First-principles data

According to r2SCAN, rhombohedral potassium praseodymium oxide KPrO2 [No. 166] has a strongest IR peak position of 216 cm^-1, an intensity of the strongest IR band of 2156 km/mol, an IR intensity summed over all modes of 2723 km/mol and a highest LO frequency of the IR-active modes of 496 cm^-1. At the r2SCAN level, tetragonal BeZnGe2As4 [No. 82] shows a strongest IR peak position of 474 cm^-1, an intensity of the strongest IR band of 449 km/mol, an IR intensity summed over all modes of 1224 km/mol and a highest LO frequency of the IR-active modes of 512 cm^-1. According to r2SCAN, PtSnSe [P213] has a strongest IR peak position of 161 cm^-1, an intensity of the strongest IR band of 299 km/mol, an IR intensity summed over all modes of 648 km/mol and a highest LO frequency of the IR-active modes of 207 cm^-1. At the r2SCAN+U and HSE06 level, CrSbO5 [C2/c] shows a strongest IR peak position of 804 cm^-1, an intensity of the strongest IR band of 1766 km/mol, an IR intensity summed over all modes of 7519 km/mol and a highest LO frequency of the IR-active modes of 973 cm^-1. At the r2SCAN+rVV10 and r2SCAN level, BaTm2S4 [Pnma] shows a strongest IR peak position of 191 cm^-1, an intensity of the strongest IR band of 1090 km/mol, an IR intensity summed over all modes of 3121 km/mol and a highest LO frequency of the IR-active modes of 337 cm^-1. According to r2SCAN, monoclinic Ge2OF5 [No. 12] has a strongest IR peak position of 621 cm^-1, an intensity of the strongest IR band of 619 km/mol, an IR intensity summed over all modes of 3499 km/mol and a highest LO frequency of the IR-active modes of 744 cm^-1. At the r2SCAN and HSE06 level, monoclinic calcium lanthanum ruthenium oxide CaLa2RuO6 [No. 14] shows a strongest IR peak position of 504 cm^-1, an intensity of the strongest IR band of 1253 km/mol, an IR intensity summed over all modes of 9755 km/mol and a highest LO frequency of the IR-active modes of 675 cm^-1. At the r2SCAN level, Sn(PO4)F [Pnma] shows a strongest IR peak position of 1067 cm^-1, an intensity of the strongest IR band of 1486 km/mol, an IR intensity summed over all modes of 4857 km/mol and a highest LO frequency of the IR-active modes of 1203 cm^-1. According to r2SCAN+rVV10 and r2SCAN, tetragonal zinc indium aluminum selenide ZnInAlSe4 [No. 82] has a strongest IR peak position of 367 cm^-1, an intensity of the strongest IR band of 510 km/mol, an IR intensity summed over all modes of 1633 km/mol and a highest LO frequency of the IR-active modes of 384 cm^-1. At the r2SCAN level, Ca2BiAlO6 [P21/c] shows a strongest IR peak position of 406 cm^-1, an intensity of the strongest IR band of 744 km/mol, an IR intensity summed over all modes of 8114 km/mol and a highest LO frequency of the IR-active modes of 694 cm^-1. According to r2SCAN, monoclinic OsSbSe [No. 14] has a strongest IR peak position of 199 cm^-1, an intensity of the strongest IR band of 244 km/mol, an IR intensity summed over all modes of 1052 km/mol and a highest LO frequency of the IR-active modes of 285 cm^-1. At the r2SCAN level, Ti2O(PO4)2 [P-1] shows a strongest IR peak position of 929 cm^-1, an intensity of the strongest IR band of 3844 km/mol, an IR intensity summed over all modes of 19066 km/mol and a highest LO frequency of the IR-active modes of 1229 cm^-1. At the r2SCAN+rVV10 and r2SCAN level, rhombohedral bismuth sulphide (Bi2S3) [No. 166] shows a strongest IR peak position of 106 cm^-1, an intensity of the strongest IR band of 3618 km/mol, an IR intensity summed over all modes of 4113 km/mol and a highest LO frequency of the IR-active modes of 264 cm^-1. At the r2SCAN level, monoclinic lanthanum yttrium rhodium oxide La2YRhO6 [No. 14] shows a strongest IR peak position of 491 cm^-1, an intensity of the strongest IR band of 1270 km/mol, an IR intensity summed over all modes of 8907 km/mol and a highest LO frequency of the IR-active modes of 635 cm^-1. At the r2SCAN level, Cu2InAlSe2S2 [P1] shows a strongest IR peak position of 419 cm^-1, an intensity of the strongest IR band of 477 km/mol, an IR intensity summed over all modes of 1952 km/mol and a highest LO frequency of the IR-active modes of 443 cm^-1. At the r2SCAN+U+rVV10 and HSE06 level, orthorhombic chromium(V) fluoride (CrF5) [No. 57] shows a strongest IR peak position of 717 cm^-1, an intensity of the strongest IR band of 389 km/mol, an IR intensity summed over all modes of 1975 km/mol and a highest LO frequency of the IR-active modes of 861 cm^-1. According to r2SCAN+rVV10 and r2SCAN, rhombohedral BaB2S4 [No. 167] has a strongest IR peak position of 863 cm^-1, an intensity of the strongest IR band of 1438 km/mol, an IR intensity summed over all modes of 3112 km/mol and a highest LO frequency of the IR-active modes of 951 cm^-1. At the r2SCAN+U and HSE06 level, hexagonal manganese titanium oxide Mn3TiO8 [No. 186] shows a strongest IR peak position of 405 cm^-1, an intensity of the strongest IR band of 4057 km/mol, an IR intensity summed over all modes of 15607 km/mol and a highest LO frequency of the IR-active modes of 796 cm^-1. At the r2SCAN level, monoclinic bismuth scandium aluminum oxide Bi2ScAlO6 [No. 14] shows a strongest IR peak position of 41 cm^-1, an intensity of the strongest IR band of 1615 km/mol, an IR intensity summed over all modes of 12306 km/mol and a highest LO frequency of the IR-active modes of 637 cm^-1. According to r2SCAN, tetragonal niobium oxide phosphate has a strongest IR peak position of 1009 cm^-1, an intensity of the strongest IR band of 5413 km/mol, an IR intensity summed over all modes of 10534 km/mol and a highest LO frequency of the IR-active modes of 1227 cm^-1. At the r2SCAN+rVV10 and r2SCAN level, monoclinic AgAlP2Se6 [No. 5] shows a strongest IR peak position of 242 cm^-1, an intensity of the strongest IR band of 628 km/mol, an IR intensity summed over all modes of 2310 km/mol and a highest LO frequency of the IR-active modes of 481 cm^-1. At the r2SCAN level, Sr3GaN3 [P63/m] shows a strongest IR peak position of 379 cm^-1, an intensity of the strongest IR band of 2531 km/mol, an IR intensity summed over all modes of 5767 km/mol and a highest LO frequency of the IR-active modes of 615 cm^-1. According to r2SCAN, rhombohedral HfSn(BO3)2 [No. 148] has a strongest IR peak position of 1214 cm^-1, an intensity of the strongest IR band of 7190 km/mol, an IR intensity summed over all modes of 12047 km/mol and a highest LO frequency of the IR-active modes of 1364 cm^-1. At the r2SCAN level, rhombohedral silver indium fluoride Ag3InF6 [No. 167] shows a strongest IR peak position of 415 cm^-1, an intensity of the strongest IR band of 322 km/mol, an IR intensity summed over all modes of 1761 km/mol and a highest LO frequency of the IR-active modes of 468 cm^-1. According to r2SCAN, Sn(AsO4)F [Pnma] has a strongest IR peak position of 877 cm^-1, an intensity of the strongest IR band of 1115 km/mol, an IR intensity summed over all modes of 3966 km/mol and a highest LO frequency of the IR-active modes of 984 cm^-1. According to r2SCAN+rVV10 and r2SCAN, monoclinic MgIn2Te2Se2 [No. 5] has a strongest IR peak position of 268 cm^-1, an intensity of the strongest IR band of 271 km/mol, an IR intensity summed over all modes of 1370 km/mol and a highest LO frequency of the IR-active modes of 287 cm^-1. According to r2SCAN+rVV10 and r2SCAN, tetragonal silicon(IV) selenide (SiSe2) [No. 140] has a strongest IR peak position of 382 cm^-1, an intensity of the strongest IR band of 785 km/mol, an IR intensity summed over all modes of 958 km/mol and a highest LO frequency of the IR-active modes of 468 cm^-1. According to r2SCAN and HSE06, orthorhombic europium(II) tetraborate (EuB4O7) [No. 31] has a strongest IR peak position of 1010 cm^-1, an intensity of the strongest IR band of 1729 km/mol, an IR intensity summed over all modes of 12079 km/mol and a highest LO frequency of the IR-active modes of 1342 cm^-1. At the r2SCAN+rVV10 and r2SCAN level, orthorhombic barium tin sulfide Ba3SnS4 [No. 25] shows a strongest IR peak position of 138 cm^-1, an intensity of the strongest IR band of 936 km/mol, an IR intensity summed over all modes of 3671 km/mol and a highest LO frequency of the IR-active modes of 262 cm^-1. At the r2SCAN+rVV10 and r2SCAN level, orthorhombic potassium gold phosphide K2AuP [No. 63] shows a strongest IR peak position of 256 cm^-1, an intensity of the strongest IR band of 219 km/mol, an IR intensity summed over all modes of 695 km/mol and a highest LO frequency of the IR-active modes of 322 cm^-1. At the r2SCAN level, monoclinic strontium aluminum niobium oxide Sr4AlNbO8 [No. 14] shows a strongest IR peak position of 653 cm^-1, an intensity of the strongest IR band of 1463 km/mol, an IR intensity summed over all modes of 11955 km/mol and a highest LO frequency of the IR-active modes of 815 cm^-1. According to PBEsol+U, triclinic copper ruthenium fluoride CuRuF6 [No. 2] has a strongest IR peak position of 536 cm^-1, an intensity of the strongest IR band of 723 km/mol, an IR intensity summed over all modes of 2524 km/mol and a highest LO frequency of the IR-active modes of 695 cm^-1.